Computed values

TiAl₃ (I4/mmm, tetragonal), point defect Arᵢ, lowest-energy site, Ar kicks out Al and occupies its site, Ar coordinated by 4 Ti and 8 Al, host Al displaced off-lattice / r2SCAN / smallest ħω of the three localized Ar modes in a rigid host lattice 16 meV / second-lowest of the three local vibrational mode energies of Ar (host atoms fixed) 17 meV / energy of the highest of the three local vibrational modes of Ar in a frozen host lattice 26 meV